DFT results

r2SCAN+rVV10 run on clean (0001) face of Al2O3 in the alpha phase, surface Al atom (bonded to 3 O, and to Cl of the adsorbate; 0.7 Å above the adsorbate-free surface's top heavy atom) beside intact adsorbed MoOCl4, coverage 0.73 per nm² (remark: partly dissociated, with a bond stretched by over 18%; a bond of the surface opens) finished: shortest Al–O bond length = 1.70 Å, longest Al–O bond length = 1.90 Å, substrate–adsorbate bond distance d(Al–Cl) = 2.19 Å